We ran GGA-PBEsol on AlAs3In2 (P3m1) (remark: without LO-TO splitting) and found that its maximum zone-center phonon frequency (no LO-TO splitting) is 349 cm-1.